{"formula": "Ti₆ZnSb(20-21) slab", "sg": "P-6m2", "xc": "DFT-PBEsol", "surface formation energy [J m⁻²]": 1.84}